{"compound": "amorphous-phase InGaZnO4", "system": "In atom (bonded to 6 O; 3.41 Å from the defect) at an O vacancy holding one H (charge +1; as H on metal; the missing O was bonded to 2 Ga and 1 Zn; nearest metals Ga at 1.9 Å, Zn at 2.4 Å, Ga at 2.9 Å, Ga at 3.0 Å and In at 3.5 Å)", "method": "r2SCAN meta-GGA", "remark": "not checked against measurements; a learned potential made the glass; without the cell's charged background, about 0.2 eV higher per unit of positive charge; with the core hole its sign may differ", "initial-state In 1s binding-energy shift (relative to its element's mean in the defect-free film) [eV]": -0.25, "initial-state In 1s binding-energy shift (relative to the same atom without the defect) [eV]": 0.04}